Calculated properties

- monoclinic ZrO₂ (#14), oxygen divacancy, charge 0, on the O site with 4 Zr at 2.15 to 2.27 Å, atom: Zr with 5 O at 2.04 to 2.22 Å, 2.2 Å from the defect: r2SCAN (remark: the vacancy's electrons may be shared out unevenly) QTAIM atomic charge of Zr in the ground state 1.90 e, Bader charge difference Δq of Zr (defective minus pristine crystal) -0.76 e
- amorphous SiO2 with 4.1 OH per nm², Zr atom (in C7H11NZr; bonded to N and 5 C, and to 2 O of the surface) of the adsorbed product of the step O-H* + O-Zr(C5H5)(NMe2)2* → (O)2Zr(C5H5)(NMe2)* + HNMe2 (earlier: ZrCp(NMe2)3 binds at O-H and loses NMe2 as HNMe2), coverage 0.69 per nm²: r²SCAN on r²SCAN+rVV10 geometries (remark: one small patch, and a learned potential made the glass; the surface is metastable, as it has a lower form; the product may have lower forms) Q_Bader of Zr (ground state) 2.42 e, Bader charge on core-ionised Zr, counting the hole's positive charge 2.34 e, adsorbate Bader electron gain in the core-hole state (overstates charge transfer) 0.37
- Si(100)-(2×1), with one F on each dimer atom, Zr atom (in Cl3Zr; bonded to 3 Cl, and to 3 F of the surface) of reacted ZrCl4 (split into Cl3FZr (with F from the slab, on F) and Cl (on Si)), coverage 0.85 per nm²: r²SCAN on r²SCAN+rVV10 geometries (remark: other products may be lower) Q_Bader of Zr (ground state) 2.47 e
- HfZrO4 (Pc), vacancy of O next to a vacancy of O, polar orthorhombic phase, Hf and Zr in alternate (001) planes, charge +2, on the O site with 2 Hf at 2.04 to 2.13 Å and 1 Zr at 2.17 Å and the O site with 2 Hf at 2.12 to 2.24 Å and 2 Zr at 2.15 to 2.26 Å, atom: Zr with 6 O at 2.04 to 2.24 Å, 2.2 Å from the defect: r2SCAN (remark: the vacancy's electrons may be shared out unevenly) QTAIM atomic charge of Zr in the ground state 2.17 e, Bader charge difference Δq of Zr (defective minus pristine crystal) -0.50 e